Simulation summary

[TM] BeCu2I4 (I-42m): average volume per atom = 28 Å^3/atom
[DFT-PBEsol] orthorhombic As5Ga4In2P (Pmm2, No. 25): Debye temperature ΘD from the average sound velocity = 306.5 K
[DFT (LDA)] trigonal Al2Ni (P-3m1, No. 164): electronic density of states near the Fermi level (within about 0.2 eV) = 0.398 states/eV per atom, average Fermi velocity = 6.335 10⁵ m/s
[PBEsol+D3(BJ)] LaLiO2 (R-3m): calculated band gap = 3.1 eV
[DFT-PBEsol] Sr3AlO (Pm-3m): bulk modulus K = 43 GPa
[BEEF-vdW] tetragonal Bi3IO4 (P4/mmm, No. 123): average volume per atom = 20 Å^3/atom
[DFT (LDA)] trigonal Cu2In3 (P-3m1, No. 164): lowest Γ-point phonon frequency excluding acoustic modes (imaginary reported as negative) = 78.62 cm-1
[DFT (r2SCAN)] orthorhombic F7LuRbY (Amm2, No. 38), cell parameters taken from CsYLuF7 (remark: without LO-TO splitting): highest-frequency Γ mode without LO–TO splitting = 493 cm-1
[WC] rhombohedral La4Sc (R-3m, No. 166) (remark: doubtful: it includes the strain energy of another functional's geometry): enthalpy of formation = 0.1 eV/atom
[DFT (r2SCAN)] tetragonal Al3BaMg (I-4m2, No. 119): enthalpy of formation = -0.2 eV/atom
[GAM] orthorhombic ordered Mg0.25Zn0.75Se0.75Te0.25 (Amm2, No. 38), +3% (001) biaxial strain, out-of-plane dimension fixed: strain energy = 12.55 meV/atom, half-trace of the in-plane stress tensor (compression negative) = 2.450 GPa
[DFT-PBEsol] orthorhombic ordered BaMgSe0.5S1.5 (Pmm2, No. 25): CBM effective mass = 0.48 m_e